At the DFT (r2SCAN) level, the (100) surface plane of Cr<sub>3</sub>GaN (chromium gallium nitride) (P-4m2) (Cr<sub>2</sub>N termination above CrGa and, on the other side, CrGa termination above Cr<sub>2</sub>N) shows an averaged surface energy E<sub>surf</sub> of 1.45 J/m2 and a tensile surface stress averaged over both faces and all in-plane directions of 1.8 N/m. According to DFT (r2SCAN), the (010) surface plane of La<sub>2</sub>Fe<sub>2</sub>S<sub>5</sub> (lanthanum iron sulfide) (Cmc2<sub>1</sub>) (FeS<sub>2</sub> termination above S) has a surface energy γ of 0.50 J/m2. According to r²SCAN+rVV10, TlIn<sub>2</sub>Sn<sub>2</sub>Cl<sub>7</sub> (thallium indium tin chloride) (C2/m) has an energy of exfoliation of 15.3 meV/Å^2, an energy of exfoliation of 112 meV/atom and a rigid-layer exfoliation energy of 19.1 meV/Å^2. At the DFT (r2SCAN) level, an intermetallic Ca<sub>5</sub>Pt<sub>2</sub>(001) slab (C2/c) (half a layer of Ca termination above Ca and CaPt) shows a surface energy γ of 0.81 J/m2. At the DFT (r2SCAN) level, a random solid solution of Cu<sub>2</sub>Cd<sub>0.875</sub>Zn<sub>0.125</sub>GeS<sub>4</sub> (Pmn2<sub>1</sub>) shows a V/N of 19.6 A^3/atom. At the r²SCAN+U+rVV10 level, Mg<sub>2</sub>VBr<sub>6</sub> (magnesium vanadium bromide) (P-31m) shows a layer thickness z<sub>max</sub> − z<sub>min</sub> from atomic coordinates of 3.00 angstrom, a single-layer strain on separation from the parent crystal of 0.0 %, a stacking period per layer in the parent crystal of 6.24 angstrom and a shortest distance between atoms in adjacent layers of 3.92 angstrom. At the DFT (r2SCAN) level, a LuB<sub>2</sub>C<sub>2</sub>(100) slab (P4/mbm) (half a layer of Lu termination above B) shows a perpendicular relaxation of the outermost lutetium atoms away from the slab's central plane of -0.24 angstrom. At the DFT (r2SCAN) level, a rutile magnesium fluoride(101) slab (F termination above Mg) shows a surface energy γ of 0.90 J/m2. At the r²SCAN+U level, spinel cobalt rhodite shows a theoretical minimum direct band gap of 1.28 eV. At the r²SCAN+rVV10 level, the (010) surface of In2Te2Se (Cc) (ending in TeSe over In) shows a surface energy γ of 0.41 J/m2. According to r²SCAN+rVV10 with HSE06 band edges, Pt vacancy in antifluorite K2PtCl6 (Fm-3m) has a number of unpaired electrons (q = +2) of 0.00, a number of unpaired electrons (q = +1) of 1, a number of unpaired electrons (q = 0) of 0.00, a number of unpaired electrons (q = -1) of 1 and a number of unpaired electrons (q = -2) of 0.00. According to hybrid DFT (HSE06), the In<sub>Sn</sub>-Y<sub>Sn</sub> complex in tetragonal tin monoxide has a μ<sub>spin</sub>(q = 0) of 0 μ_B. At the r²SCAN+rVV10 level, a random alloy of Pb0.933Hg0.067Te (Fm-3m) shows a formation energy of -0.45 eV atom⁻¹. At the r²SCAN+rVV10 level, the (001) surface plane of SnMoO<sub>2</sub> (tin molybdenum oxide) (C2/m) (half a layer of Sn termination above O) shows a directionally averaged tensile surface stress of 6.6 N/m. At the r²SCAN+rVV10 with HSE06 band edges level, the point defect S<sub>i</sub> in RbNaS (rubidium sodium sulfide) (P4/nmm) (at the allowed chemical potentials that minimize its formation energy) shows a formation energy with the Fermi level at midgap of 0.88 eV. At the r²SCAN+U level, the (01-12) surface of SrMn(CO3)2 (R-3) (ending in half a plane of O over C, O, half a plane of O and SrMn, from the bulk band edges) shows an E<sub>vac</sub> − E<sub>VBM</sub> of 6.47 eV.